DFT results

elementary step CCHCHCHCC(ad) → CHCHCHC(ad) + C2(ad) on TiSi(210) terminated by Si atoms (axis order b < c < a); rev-vdW-DF2 (remark: not checked against measurements); reaction energy at infinite separation of the adsorbed species 0.07 eV
surface reaction Al(N(CH₃)₂)3Cl(ads) → Al(N(CH₃)₂)2Cl(ads) + N(CH₃)₂(ads) on aluminum-terminated Ni₂Al₃(101̄1); optB88-vdW//rev-vdW-DF2 (remark: this method puts whole depositions too far uphill); reaction energy at infinite separation of the adsorbed species -0.96 eV
decomposition step of surface-bound cyclic CH₂CH₂CH₂CHCH to cyclic CH₂CH₂CHCHCH plus adsorbed H on Rh(100); optB88-vdW//rev-vdW-DF2 (remark: not checked against measurements); reaction energy at infinite separation of the adsorbed species -0.36 eV
a-SiCN:H (21 at.% H, Si₄₆N₃₂C₂₆H₂₈), reaction Si-H + HBr → Si-Br + H2 of one molecule with one Si-H bond, site-averaged over 3 representative bonds; rev-vdW-DF2 on r2SCAN+rVV10 geometries (remark: the same calculation in r2SCAN+rVV10 missed its lab check on reaction energies; the glass is a bond-switching model; this glass's gap and easiest reactions may be those of defects; many such bonds gave no path); net reaction energy (zero at infinitely separated molecule and glass, byproduct evolved as free gas, exothermic negative) -0.67 eV
the reaction H2* → 2 H* on Ni-terminated δ-Ni2Si(100) (axes b < a < c) precovered with 13.4 Si per nm², 1.05 nm² cell; rev-vdW-DF2 (remark: not checked against measurements; the surface itself rearranges); reaction energy at infinite separation of the adsorbed species -1.25 eV
GeO₂ with an amorphous structure, reaction Ge-O + CH3OH → Ge-OCH3 + H-O of one molecule with one Ge-O bond, one bond chosen as representative, 1.76 Å long, coordination 4 O at the attacked Ge and 2 Ge at the leaving O, angle at that O 116°; r2SCAN on r2SCAN+rVV10 geometries (remark: the same calculation in r2SCAN+rVV10 missed its lab check on reaction energies; a learned potential made the glass); net reaction energy E_rxn (reference: molecule in vacuum and empty glass matrix, negative values favorable) 0.58 eV
bond-breaking step that turns adsorbed CH₂C(C)CH₂ into adsorbed CH₂C(C)CH plus hydrogen adatom on Al/Ru-terminated RuAl(110); RPBE//rev-vdW-DF2 (remark: not checked against measurements); reaction energy at infinite separation of the adsorbed species 0.02 eV
reaction Ru(acac)2(CO)2* + O* → Ru(CH3C(O)CHC(CH2)O)(acac)(CO)2* + OH* on Ru(10-15), acac: acetylacetonate; optB88-vdW//rev-vdW-DF2 (remark: this method puts whole depositions too far uphill); reaction energy at infinite separation of the adsorbed species -1.36 eV